Calculated properties

a-In–Ga–Zn–O with cation ratio In:Ga:Zn = 1:3:6, Zn atom (bonded to 4 O; 3.68 Å from the defect) at an O vacancy with one H 3.6 Å away (charge -1; as H on metal; the missing O was bonded to 4 Zn; the metals nearest to the vacant site are Zn at 1.6 Å, In at 1.6 Å, Zn at 1.9 Å, Zn at 3.3 Å and Zn at 3.5 Å) by DFT (r2SCAN) (remark: such values missed their lab check; a learned potential made the glass; metals trap two of the electrons, and in HSE06 such forms are almost never as stable as charge +1) -> ⁶⁷Zn quadrupolar coupling constant C_Q 12.1 MHz, EFG asymmetry parameter η 0.35
amorphous oxide of Ga and Zn in the atomic ratio 1:1, Zn atom (bonded to 3 O; to 4 O without the defect; 3.92 Å from the defect) at an O vacancy (charge +2; the missing O was bonded to 2 Ga and 1 Zn; nearest metals Zn at 2.1 Å, Ga at 2.1 Å, Ga at 2.5 Å, Ga at 3.1 Å and Ga at 3.7 Å) by HSE06 on r2SCAN geometries (remark: such values missed their lab check; a learned potential made the glass; includes a lasting rearrangement of the glass) -> ⁶⁷Zn quadrupolar coupling constant C_Q 53.2 MHz
amorphous oxide of In and Zn in the atomic ratio 1:5, Zn atom (bonded to 4 O; 3.50 Å from the defect) at an O vacancy holding two H (charge +2; as one H on metal and a hydroxyl; the missing O was bonded to 2 In and 2 Zn; nearest metals Zn at 1.8 Å, In at 2.4 Å, In at 2.4 Å, Zn at 2.8 Å and Zn at 3.6 Å) by DFT (r2SCAN) (remark: such values missed their lab check; a learned potential made the glass) -> ⁶⁷Zn quadrupolar coupling constant C_Q 14.1 MHz, EFG asymmetry parameter η 0.33
a-In–Ga–Zn–O with cation ratio In:Ga:Zn = 3:1:1, Zn atom (bonded to 4 O; 2.76 Å from the defect) at interstitial H (charge -1; as a hydroxyl; nearest metals Ga at 2.5 Å, In at 2.6 Å, In at 2.7 Å, Zn at 2.8 Å and In at 2.8 Å) by LAK on r2SCAN geometries (remark: such values missed their lab check; a learned potential made the glass; it may ionize in a larger cell; metals trap two of the electrons, and in HSE06 such forms are almost never as stable as charge +1) -> ⁶⁷Zn quadrupolar coupling constant C_Q -20.3 MHz
a-In–Ga–Zn–O with cation ratio In:Ga:Zn = 1:1:2, Zn atom (bonded to 4 O; 3.35 Å from the defect) at interstitial H (charge +1; as a hydroxyl; nearest metals In at 2.7 Å, In at 2.8 Å, Zn at 2.9 Å, Zn at 2.9 Å and Ga at 3.1 Å) by HSE06 on r2SCAN geometries (remark: such values missed their lab check; a learned potential made the glass) -> ⁶⁷Zn quadrupolar coupling constant C_Q -18.5 MHz
a-In–Ga–Zn–O with cation ratio In:Ga:Zn = 2:1:2, Zn atom (bonded to 4 O; 3.62 Å from the defect) at an O vacancy holding two H (charge 0; as two H on metals; the missing O was bonded to 3 In and 1 Zn; nearest metals In at 2.0 Å, Zn at 2.1 Å, In at 2.2 Å, In at 2.3 Å and Zn at 3.6 Å) by DFT (r2SCAN) (remark: such values missed their lab check; a learned potential made the glass) -> ⁶⁷Zn quadrupolar coupling constant C_Q -16.6 MHz, EFG asymmetry parameter η 0.86
amorphous oxide of Ga and Zn in the atomic ratio 1:5, Zn atom (with a share of the trapped electrons; neighbours O at 2.05, 2.06 and 2.14 Å; nearest metal Zn at 2.42 Å; 3.67 Å from the defect) at interstitial H (charge -1; as a hydroxyl; nearest metals Zn at 2.3 Å, Zn at 2.3 Å, Zn at 2.4 Å, Zn at 2.6 Å and Zn at 2.9 Å) by HSE06 on r2SCAN geometries (remark: such values missed their lab check; a learned potential made the glass; it may ionize in a larger cell; metals trap two of the electrons, and in HSE06 such forms are almost never as stable as charge +1; includes a lasting rearrangement of the glass) -> ⁶⁷Zn quadrupolar coupling constant C_Q 35.1 MHz, EFG asymmetry parameter η 0.04
amorphous In-Zn oxide (In:Zn = 1:3), Zn atom (with a share of the trapped electrons; neighbours O at 1.97, 2.09 and 2.12 Å; nearest metal In at 2.55 Å; 4.7 Å from the defect) at interstitial H (charge -1; as a hydroxyl; nearest metals In at 2.6 Å, Zn at 2.7 Å, In at 2.7 Å, Zn at 2.9 Å and Zn at 2.9 Å) by LAK on r2SCAN geometries (remark: such values missed their lab check; a learned potential made the glass; it may ionize in a larger cell; metals trap two of the electrons, and in HSE06 such forms are almost never as stable as charge +1; includes a lasting rearrangement of the glass) -> ⁶⁷Zn quadrupolar coupling constant C_Q 27.8 MHz, EFG asymmetry parameter η 0.71
amorphous In-Ga-Zn oxide (In:Ga:Zn = 2:1:3), Zn atom (bonded to 4 O; to 5 O without the defect; 2.43 Å from the defect) at an O vacancy holding one H (charge -1; as H on metal; the missing O was bonded to 1 In and 3 Zn; nearest metals Zn at 2.0 Å, Zn at 2.2 Å, In at 2.2 Å, Zn at 2.4 Å and Zn at 3.2 Å) by LAK on r2SCAN geometries (remark: such values missed their lab check; a learned potential made the glass; it may ionize in a larger cell; metals trap two of the electrons, and in HSE06 such forms are almost never as stable as charge +1) -> ⁶⁷Zn quadrupolar coupling constant C_Q 45.3 MHz
amorphous In-Zn oxide (In:Zn = 1:1), Zn atom (bonded to 4 O; 3.85 Å from the defect) at an O vacancy holding two H (charge 0; as two H on metals; the missing O was bonded to 3 In and 1 Zn; nearest metals Zn at 1.9 Å, In at 2.1 Å, In at 2.2 Å, In at 2.8 Å and In at 3.0 Å) by DFT (r2SCAN) (remark: such values missed their lab check; a learned potential made the glass; the sign means little, as η is near 1) -> ⁶⁷Zn quadrupolar coupling constant C_Q -17.3 MHz, EFG asymmetry parameter η 0.99
a-In–Ga–Zn–O with cation ratio In:Ga:Zn = 5:1:3, Zn atom (bonded to 4 O; 2.76 Å from the defect) at an O vacancy (charge +2; the missing O was bonded to 2 In and 2 Zn; nearest metals In at 2.1 Å, Zn at 2.2 Å, In at 2.6 Å, Zn at 2.8 Å and In at 3.4 Å) by LAK on r2SCAN geometries (remark: such values missed their lab check; a learned potential made the glass; the sign means little, as η is near 1) -> ⁶⁷Zn quadrupolar coupling constant C_Q 17.7 MHz
amorphous InGaZnO4 (cooled at 270 K/ps), Zn atom (bonded to 4 O; 3.78 Å from the defect) at an O vacancy with one H 4.0 Å away (charge +1; as H on metal; the missing O was bonded to 1 In and 2 Zn; the metals nearest to the vacant site are Zn at 1.8 Å, In at 2.2 Å, Zn at 2.3 Å, In at 2.8 Å and Ga at 3.1 Å) by LAK on r2SCAN geometries (remark: such values missed their lab check; a learned potential made the glass; includes a lasting rearrangement of the glass) -> ⁶⁷Zn quadrupolar coupling constant C_Q 32.7 MHz
a-In–Ga–Zn–O with cation ratio In:Ga:Zn = 2:3:1, Zn atom (bonded to 4 O; 2.93 Å from the defect) at an O vacancy holding one H (charge -1; as H on metal; the missing O was bonded to 3 In; nearest metals In at 1.8 Å, In at 2.3 Å, In at 2.5 Å, Zn at 2.9 Å and Ga at 3.0 Å) by DFT (r2SCAN) (remark: such values missed their lab check; a learned potential made the glass; metals trap two of the electrons, and in HSE06 such forms are almost never as stable as charge +1) -> ⁶⁷Zn quadrupolar coupling constant C_Q 29.2 MHz, EFG asymmetry parameter η 0.89
amorphous oxide of Ga and Zn in the atomic ratio 1:2, Zn atom (bonded to 4 O; 2.96 Å from the defect) at interstitial H (charge -1; as H on metal; nearest metals Zn at 1.7 Å, Zn at 1.8 Å, Zn at 2.7 Å, Zn at 3.0 Å and Zn at 3.3 Å) by HSE06 on r2SCAN geometries (remark: such values missed their lab check; a learned potential made the glass; usually not the lowest form at this charge; includes a lasting rearrangement of the glass) -> ⁶⁷Zn quadrupolar coupling constant C_Q 34.6 MHz
amorphous oxide of Ga and Zn in the atomic ratio 2:1, Zn atom (bonded to 4 O; 3.89 Å from the defect) at an O vacancy holding one H (charge -1; as H on metal; the missing O was bonded to 2 Ga and 1 Zn; nearest metals Ga at 1.6 Å, Zn at 1.8 Å, Ga at 3.1 Å, Zn at 3.4 Å and Ga at 3.5 Å) by LAK on r2SCAN geometries (remark: such values missed their lab check; a learned potential made the glass; metals trap two of the electrons) -> ⁶⁷Zn quadrupolar coupling constant C_Q 16.8 MHz
amorphous In-Ga-Zn oxide (In:Ga:Zn = 1:3:2), Zn atom (bonded to 4 O; 3.78 Å from the defect) at an O vacancy holding one H (charge -1; as H on metal; the missing O was bonded to 2 In, 1 Ga and 1 Zn; nearest metals Ga at 2.1 Å, In at 2.2 Å, Zn at 2.2 Å, In at 2.4 Å and Zn at 3.2 Å) by LAK on r2SCAN geometries (remark: such values missed their lab check; a learned potential made the glass; it may ionize in a larger cell; metals trap two of the electrons, and in HSE06 such forms are almost never as stable as charge +1; the sign means little, as η is near 1) -> ⁶⁷Zn quadrupolar coupling constant C_Q -22.1 MHz